Calculated properties

formula, symmetry, case, method, remark, result
"thermal ALD of RuAl on Al-terminated RuAl(100) from RuCp2, then Al(N(CH3)2)3, then H2", -, "doses: 10 Pa for 2 s then 100 Pa for 10 s then 100 Pa for 10 s, with 5 s purges", a mean-field microkinetic model on r2SCAN+rVV10//rev-vdW-DF2 (worse than guessing on published processes), "this model missed its lab check; the model has no sink for the precursor's carbon, so any that stays limits growth; the cycles deposit an excess of the co-reactant's metal, with solid C favoured; the co-reactant alone keeps depositing its own metal", net Al growth per cycle (400 °C) 5.1 atoms/nm²; net Ru growth per cycle (400 °C) 0.015 atoms/nm²
Ti(CH2)Cl3 adsorbed on Al-terminated γ-TiAl(110), -, -, r2SCAN+rVV10//rev-vdW-DF2, the same calculation in rev-vdW-DF2 missed its lab check; the slab's lower magnetic state isn't used, "formation energy (against Ti(s), CH4(g), HCl(g) and H2(g)) -4.97 eV"
gaseous FeCl(CO)2, -, name: dicarbonylchloroiron, CCSD(T)//ωB97X-D3(BJ), not checked against measurements, anion vertical detachment energy 2.58 eV
Nb, Im-3m, "Pb substituting for Nb at the (112) coherent twin boundary, with an in-plane translation away from the ideal structure", RPBE on r2SCAN geometries, not checked against measurements; the reference site may not be converged, "segregation energy (on the site nearest the fault plane, negative if bound) -0.034 eV"
Al3V, I4/mmm, "off-stoichiometric, +0.2 at.% V, Strukturbericht D0_22", PBEsol + dilute-defect thermodynamics, the same calculation in r2SCAN missed its lab check on diffusion in compounds; a lower path may exist; uses lower magnetic states in which it wasn't relaxed, "effective activation energy at 300 °C of diffusion by the divacancy, formation plus migration (along c) 6.27 eV"
α-cristobalite SiO2(101) with 4.9 Q³ silanols/nm², -, "O atom (in C4H11HfO3; bonded to C and Hf; one of 2 alike) of the adsorbed product of the step O-Hf(OEt)3* + H2O → O-Hf(OH)(OEt)2* + EtOH (earlier: Hf(OEt)4 monomer binds at O-H and loses OEt as EtOH), surface coverage 0.61 nm⁻²", HSE06 ΔSCF on r2SCAN+rVV10 geometries, "its lab check passed, but had no case like this; the product may have lower forms", "core-level O 1s binding energy (from the vacuum level of the adsorbate-free surface, calibrated to one measured line) 536.99 eV; core-level O 1s binding-energy shift (relative to the substrate's own line) -0.96 eV"
"P63/mmc Al3Ir(11-20) with a flat, clean surface", -, primitive surface unit cell, PBEsol + Boltzmann transport, the same calculation in r2SCAN missed its lab check on pure metals, "diffuseness 1 - p of electron scattering (share of drift momentum lost, 0 if specular) 0.325; added resistivity times thickness per surface of a thick film (averaged over current directions) 13.29 μΩ cm nm; added resistivity times thickness per surface of a thick film (current along [1-100]) 25.62 μΩ cm nm; added resistivity times thickness per surface of a thick film (current along [0001]) 1.10 μΩ cm nm; diffuseness 1 - p of electron scattering (share of drift momentum lost, 0 if specular) (before relaxation) 0.488; added resistivity times thickness per surface of a thick film (if it were fully diffuse) 40.90 μΩ cm nm"
aqueous-phase ligand substitution ([Ag(H2O)4]⁺ + C2H3N3 → [Ag(C2H3N3)(H2O)2]⁺ + 2 H2O), -, "ligand, in any protonation state: 1,2,4-triazole", ωB97M-V/SMD//B3LYP-D4 with 12 explicit outer waters, this method missed its lab check; the method's mean absolute error on like measurements is 1.8 log units, log10 of the binding constant at 25 °C -0.2; standard Gibbs energy of reaction at 25 °C 1.1 kJ/mol
amorphous AlOF, -, "reaction Al* + 3 F* + 2 H(Me2amd)(g) → Al vacancy + AlF(Me2amd)2(g) + 2 HF(g) (Me2amd = N,N'-dimethylacetamidinate) at a top Al atom (originally bonded to 4 F and 2 O), in a rebuilt form of the surface, 1.39 nm² cell", ωB97M-V//r2SCAN+rVV10, r2SCAN+rVV10 missed its lab check on which materials etch; one site of one small amorphous model, overall reaction energy per atom removed 5.61 eV
"Si0.5Ge0.5(100), with OH on each dimer's Si and H on its Ge, on alternate sides of the row, after replacing 3.3 OH per nm² by F", -, "removal of one surface atom as GeF4(g), periodic surface cell, 1.23 nm² in area", rev-vdW-DF2//r2SCAN+rVV10, not checked against measurements; an upper bound; one random arrangement of the alloy, "removal energy (at the easiest site found, with any ligands taken from the surface) 8.74 eV"
a-InGaZnO4 (cooling rate 3 K/ps), -, "O atom (bonded to 3 In and 1 Ga at 2.01 to 2.35 Å), non-defective cell, melt-quench realization 5", r²SCAN, such values missed their lab check; a learned potential made the glass, quadrupole coupling C_Q of ¹⁷O -2.22 MHz; field-gradient asymmetry η 0.84
theta-Al2O3, -, "Mg–H complex (Mg_Al–H_i), minimum-energy configuration at every charge state", DD-r2SCAN, the supercell may bias an open shell's anisotropy; not checked against measurements, "lowest principal value of the elastic dipole (positive if it expands the crystal) (charge +1, Fermi level at the valence band top) 3.7 eV; middle principal value of the elastic dipole (positive if it expands the crystal) (charge +1, Fermi level at the valence band top) 12.3 eV; highest principal value of the elastic dipole (positive if it expands the crystal) (charge +1, Fermi level at the valence band top) 16.1 eV"
bare Mo(110), -, "reaction Mo(NtBu)2(NMe2)2 → Mo(NtBu)(NMe2)2* + NtBu* (Mo(NtBu)2(NMe2)2 = bis(tert-butylimido)bis(dimethylamido)molybdenum), 1.54 nm² cell", rev-vdW-DF2//r2SCAN+rVV10, not checked against measurements, reaction energy (from the separated reactants to the adsorbed products) -5.48 eV
non-crystalline HfO2 with 6.7 surface OH groups per square nanometer, -, "reaction HfCl4 → HfCl3* + Cl* at a full inhibitor layer of acetic acid (bound by AcOH + OH* → C2H3O2* + H2O; 6.7 per nm²), less one molecule per cell,, A = 1.19 nm², P = 10 Pa", transition-state theory on HSE06-D3(BJ)//r2SCAN+rVV10, "not checked against measurements; one patch of a glass that a learned potential made; the product can fall back, so it assumes a further step that takes 1 s; with estimated vibrations", "log10 of the net rate per site in s⁻¹, ignoring competing reactions (150 °C) -15.5; log10 of the net rate per site in s⁻¹, ignoring competing reactions (250 °C) -12.4; log10 of the net rate per site in s⁻¹, ignoring competing reactions (350 °C) -10.4"
a-InGaZnO (In:Ga:Zn = 1:3:2), -, "O atom (neighbours Ga at 1.85 Å (which has 4 O), Ga at 1.86 Å (3 O), In at 2.15 Å (5 O); 3.1 Å from the defect) at an O vacancy holding one H (charge 0; as H on metal; the missing O was bonded to 3 Ga; nearest metals Ga at 1.7 Å, Ga at 2.0 Å, Ga at 2.1 Å, Ga at 3.4 Å and Ga at 3.6 Å)", HSE06 on r2SCAN geometries, a learned potential made the glass; this form is never the stable one in HSE06, net s spin on the atom (in its PAW sphere) 0.008 electrons; net p spin on the atom (in its PAW sphere) 0.106 electrons
MoP, P-6m2, "freestanding 1.75-nm-thick (0001)-oriented thin film, 11 atomic layers thick, Mo-terminated top and bottom, top side covered with 5.5 ordered H adatoms per nm²", r²SCAN, -, density of states at the Fermi level (per atom of the conductor) 0.499 states/(eV atom)